First-principles data

Formula	System	Functional	Remark	log10 of the W(110)/Si3N4 uptake rate ratio at 150 °C	log10 of the W(110)/Si3N4 uptake rate ratio at 250 °C
bare W(110) versus amorphous Si3N4 with surface densities of 4.3 nm⁻² NH2 and 4.3 nm⁻² NH	initial uptake of Mo(CO)6 after the inhibitor iodoethane (100 Pa; a full layer wherever it stays), precursor gas at 10 Pa	transition-state theory on optB88-vdW//r2SCAN+rVV10 (no better than guessing on published processes)	r2SCAN+rVV10 missed its lab check on sticking probabilities; first steps on ideal surfaces, not a film's selectivity; one patch of a glass that a learned potential made; the slab has a lower form; this approach missed its lab check on selectivity; uptake on W(110) is rough	1.7	0.2